DFT results

Task: estimate the DFT-r2SCAN result for trigonal KErH₂ [P-3m1, trigonal].
Answer: volume per atom 20.0 Å³/atom

Q: What does GFN1-xTB (tight binding) give for orthorhombic ordered GaP₀.₇₅As₀.₂₅ [Amm2, orthorhombic] (at a pressure of 1.5 GPa)?
A: The volume per atom is 22.3 Å³/atom.

Q: What does DFT-PBE give for rhombohedral ordered Cd₀.₅Hg₀.₅S₀.₅Te₀.₅ [R3m, rhombohedral] (biaxial ε∥ = +1.5%, (0001) plane)?
A: The wavenumber of the lowest-lying optical phonon at the Brillouin zone centre (negative if imaginary) is 21.12 cm⁻¹.

Task: estimate the DFT-PBEsol result for a sheet of ordered Mg₀.₅Cd₀.₅I₁.₂₅Cl₀.₇₅.
Answer: lattice parameter a 7.934 Å, lattice constant b 13.97 Å, mean nearest-neighbour distance 2.732 Å, distance between the outermost atomic planes 3.560 Å, minimum distance from Cd to its nearest neighbors 2.754 Å and longest Cd–neighbour distance in the first coordination sphere 2.917 Å

Task: estimate the SCAN result for trigonal YSc₂N₃ [P-3m1, trigonal].
Answer: electron effective mass m* 0.23 m_0

Task: estimate the rSCAN result for lonsdaleite (carbon) [P6₃/mmc, hexagonal] (+2% equibiaxial strain in (0001), other strain components zero).
Answer: electron effective mass m* 0.38 m_0
As measured, unstrained C (diamond, Fd-3m) has an electron mass of 0.386 m_e (single crystal, conductivity, time-resolved cyclotron resonance).

Task: estimate the DFT-PBEsol result for trigonal CdMg₂SeTe₂ [P3m1, trigonal].
Answer: electron effective mass m* 0.13 m_0

Task: estimate the DFT-PBEsol result for alpha-bismuth oxide [P2₁/c, monoclinic] (biaxial ε∥ = -3%, (010) plane).
Answer: harmonic average of the effective mass of holes over crystal directions 1.245 m_0, E(ε) − E(0) 14.25 meV atom⁻¹ and mean in-plane stress σ∥ (positive = tensile) -4.617 GPa

Task: estimate the PET-MAD-S 1.6 (machine-learned potential) result for Ti2NbN3 [Immm] (+1% biaxial strain in the (100) plane).
Answer: E(ε) − E(0) 3.128 meV atom⁻¹ and mean in-plane stress σ∥ (positive = tensile) 4.800 GPa

Task: estimate the DFT-PBEsol result for cubic strontium selenate [F-43m, cubic] (lattice parameters set to BaSeO₄ values).
Answer: mean nearest-neighbour distance 1.906 Å and average Sr-site bond length (12 nearest neighbors) 3.135 Å

Task: estimate the PBE+D3(BJ) result for MgZnCl4 [C2/m] (+0.8% biaxial strain in the (100) plane).
Answer: longest Cl–neighbour distance in the first coordination sphere 2.511 Å and εzz (z normal to the (100) plane) -0.519 %

Q: What does PET-OMAD-S (machine-learned potential) give for hexagonal MgCr₆Al₂GaAs₃ [P-6m2, hexagonal] (biaxial ε∥ = +1%, (0001) plane)?
A: The E(ε) − E(0) is 3.027 meV atom⁻¹ and the mean in-plane stress σ∥ (positive = tensile) is 3.464 GPa.